Computed values

AcMg2VN4 (Pmn21); DFT (r2SCAN); enthalpy of formation -1.2 eV atom⁻¹
CoZr2Ge (P21/m); DFT (r2SCAN); enthalpy of formation -0.6 eV atom⁻¹
KCoAlCl6 (C2); r2SCAN+U+rVV10; enthalpy of formation -1.6 eV atom⁻¹
GaNiLa2Se5 (Cmc21); DFT (r2SCAN); enthalpy of formation -1.5 eV atom⁻¹
Bi3PdBa2 (Pmm2); r2SCAN+rVV10; enthalpy of formation -0.8 eV atom⁻¹
C2H8Cl3CuN (C2/c); r2SCAN+rVV10; enthalpy of formation -0.5 eV atom⁻¹
IrMgNaH6 (P-43m); DFT (r2SCAN); enthalpy of formation -0.5 eV atom⁻¹
C9H14O3 (P-1); r2SCAN+rVV10; enthalpy of formation -0.3 eV atom⁻¹
NpLiCsBr6 (P-31c); r2SCAN+rVV10; enthalpy of formation -1.8 eV atom⁻¹
Sc10As3Se3 (P-62m); DFT (r2SCAN); enthalpy of formation -1.2 eV atom⁻¹
U3NiNa4N8 (C2/m); DFT (r2SCAN); enthalpy of formation -0.9 eV atom⁻¹
Pu3CrNa3S8 (R-3m); DFT (r2SCAN); enthalpy of formation -1.7 eV atom⁻¹
PuLa2Rb2O6 (C2/m); DFT (r2SCAN); enthalpy of formation -3.0 eV atom⁻¹
Cs2CrN5O15 (P3221); r2SCAN+U; enthalpy of formation -0.9 eV atom⁻¹
Eu2RbF8 (C2/m); DFT (r2SCAN); enthalpy of formation -3.5 eV atom⁻¹
PdBiSb (Pmn21); r2SCAN+rVV10; enthalpy of formation -0.3 eV atom⁻¹